According to PBE+D3(BJ), neutral Vac_{S} (site 6 of 6) in magnesium cadmium zinc sulfide (Mg2CdZn3S6) (No. 156) (36-atom cell, from the pure elements) (remark: doubtful: it includes the strain energy of another functional's geometry) has a defect formation enthalpy ΔH_f of 4.06 eV.
According to GGA-PBE, neutral Vac_{Ge} in argutite (GeO2) (24-atom cell, O-rich) (remark: doubtful: it includes the strain energy of another functional's geometry) has a defect formation enthalpy ΔH_f of 5.93 eV.
At the DFT-LDA level, the (0 0 1) face of orthorhombic NiGe (5.7 Å film) shows a near-Fermi-level density of states (DOS, window half-width ≈ 0.2 eV) of 0.549 states/eV per atom.
According to GGA-PBE, tantalum niobium carbide (TaNb6C7) (No. 166) has a near-Fermi-level density of states (DOS, window half-width ≈ 0.4 eV) of 0.371 states/eV per atom.
Experiment gives Ag (Fm-3m) a work function of 4.6 eV ((100) face). At the GGA-PBE level, the (1 0 0) face of Ag (No. 12) (7.3 Å film) shows a vacuum work function of 4.21 eV.
According to r²SCAN, neutral Vac_{Ru} in ruthenium telluride (RuTe2) (No. 205) (24-atom cell, Te-rich) has a defect formation enthalpy ΔH_f of 1.33 eV.
Measurements on TiO2 (anatase, I41/amd) find an electron affinity of 4.1 eV (conduction band minimum relative to vacuum). According to GGA-PBEsol, the (1 0 0) face of anatase TiO2 (No. 141) (7.5 Å film) has an electron affinity χ of 4.86 eV.
At the r²SCAN level, a slab cut parallel to the (100) plane of titanium niobium oxide (TiNbO4) (about 13 Å thick ({110} on the underlying tetragonal axes)) shows a vacuum work function of 4.74 eV.
According to HSE, cadmium cobalt sulfide (Cd3CoS4) (No. 38) has a maximum local spin moment of 2.602 μ_B.
According to rigid-ion Morse (force field), Sn2SiGeO8 (Pm) has a cell volume per atom of 10.4 Å^3/atom.
At the r²SCAN level, a neutral Mn interstitial in Rb3Mn2Cl7 (I4/mmm) (24-atom cell) shows a total spin moment m_s of the cell of 23 μ_B and a maximum local spin moment of 4.462 μ_B.
At the GGA-PBEsol level, the (1 0 1) face of copper oxide (CuO) (No. 131) (7.6 Å film) shows an E_surf of 0.78 J/m².